{"compound": "CaFeRuSi2", "space_group": "I-4m2", "method": "r²SCAN", "formation enthalpy [eV per atom]": -0.56}
{"compound": "Br2ILi2Na", "space_group": "Cmc21", "method": "r²SCAN+rVV10", "valence-band separation Ev1 − Ev2 [eV]": 0.00}
{"compound": "Zr8C3N2", "space_group": "C2/m", "method": "r²SCAN", "imaginary part of the interband dielectric function at 3 eV": 11, "imaginary part of the interband dielectric function at 5 eV": 7.5}
{"compound": "AuCuZr", "space_group": "I4mm", "method": "r²SCAN", "DOS(EF) (with SOC) [per eV per atom]": 0.33}
{"compound": "1T-Te2Ti", "space_group": "P-3m1", "method": "r²SCAN+rVV10", "450 nm reflectance [%]": 37, "550 nm reflectance [%]": 36, "633 nm reflectance [%]": 33, "650 nm reflectance [%]": 35}
{"compound": "Cl6InNaPb", "space_group": "P-31c", "method": "r²SCAN+rVV10", "basal-plane hole effective mass [m_e]": 2.2, "hole effective mass along the c axis [m_e]": 0.93}
{"compound": "Rb3Se8Sm3Zr", "space_group": "R-3m", "method": "r²SCAN+rVV10", "Zr–Se nearest-neighbor distance [Å]": 2.74, "Sm–Se nearest-neighbor distance [Å]": 2.90, "Rb–Se nearest-neighbor distance [Å]": 3.40}
{"compound": "K2YbP4O12", "space_group": "I-4", "method": "r²SCAN", "potassium 3p occupation number per atom": 5.7, "VBM-referenced center of mass of the occupied K 3p partial DOS [eV]": -16.76, "ytterbium 5d occupation number per atom": 0.8, "VBM-referenced center of mass of the occupied Yb 5d partial DOS [eV]": -9.00, "ytterbium 4f occupation number per atom": 13.9, "VBM-referenced center of mass of the occupied Yb 4f partial DOS [eV]": -0.03}
{"compound": "Ca2Pd4BiSb3", "space_group": "P-4m2", "method": "r²SCAN", "imaginary part of the interband dielectric function at 0.5 eV": 89, "imaginary part of the interband dielectric function at 0.75 eV": 50, "imaginary part of the interband dielectric function at 1 eV": 25, "imaginary part of the interband dielectric function at 1.25 eV": 26, "imaginary part of the interband dielectric function at 1.5 eV": 17, "imaginary part of the interband dielectric function at 2 eV": 6.8}
{"compound": "Cl6HgKSc", "space_group": "P-31c", "method": "r²SCAN+rVV10", "Sc–Cl nearest-neighbor distance [Å]": 2.50, "Hg–Cl nearest-neighbor distance [Å]": 2.67, "K–Cl nearest-neighbor distance [Å]": 3.08}
{"compound": "CrF4Sn", "space_group": "C2/c", "method": "r²SCAN+U", "mean Cr spin magnetic moment including the spin polarization it induces [Bohr magnetons]": 4}
{"compound": "C13H11Cl2N2Sb", "space_group": "P21/m", "method": "r²SCAN+rVV10", "H–C nearest-neighbor distance [Å]": 1.08, "N–C nearest-neighbor distance [Å]": 1.33, "nearest-neighbour C–C distance [Å]": 1.36, "C–Sb nearest-neighbor distance [Å]": 2.14, "H–Cl nearest-neighbor distance [Å]": 2.55}